First-principles data

PBEsol (partly with r2SCAN force constants) + T-matrix and Boltzmann transport gives Bi substituting for Ga (Bi_Ga) in wurtzite GaN (charge state +2, free-carrier scattering neglected, defect concentration 1 × 10²⁰ cm⁻³, directionally averaged) (remark: the same calculation in r2SCAN missed its lab check on dopants that give free carriers; from a small supercell, whose images affect the defect strongly) a κL (300 K, defect mass perturbation only) of 101 W/(m·K).

r2SCAN ΔSCF on r2SCAN+rVV10 geometries gives an O atom (bonded to C and Si; one of 3 alike) of intact adsorbed Si(OEt)4 on dried a-SiO2 slab with a free OH coverage of 1.4 nm⁻² and strained Si exposed at the surface (surface coverage 0.69 nm⁻²) (remark: not checked against measurements; one small patch, and a learned potential made the glass; the surface is metastable, as it has a lower form; at best metastable, as a reacted form is lower) an O 1s CLS (ref. O bonded to C and Si in Si(OEt)4 gas) of 1.15 eV, an initial-state part of the O 1s shift (relative to O bonded to C and Si in gaseous Si(OEt)4) of 1.71 eV and a final-state (screening) part of the O 1s shift (relative to O bonded to C and Si in gaseous Si(OEt)4) of -0.56 eV.